Simulation summary

DFT-r2SCAN run on ordered CaPd2Ga0.5Al1.5 (P-4m2, No. 115) finished: real relative permittivity (n² − k²) at 633 nm = -12, ε2 at 633 nm = 9.8